- CH3N(C)CH2* → CH3N(C)CH* + H* on Ru(0001): optB88-vdW//rev-vdW-DF2 (remark: not checked against measurements) energy of reaction with all species adsorbed separately 0.08 eV
- bare (110) face of molybdenum, reaction MoO2Cl2 → MoO2Cl* + Cl* at a full inhibitor layer of chlorotrimethylsilane (bound by SiMe3Cl → SiC3H9* + Cl*; 2.0 per nm²), less one molecule per cell,, 1.54 nm² cell: r2SCAN+rVV10 (remark: not checked against measurements) reaction energy to the adsorbed products, relative to the separated reactants -5.72 eV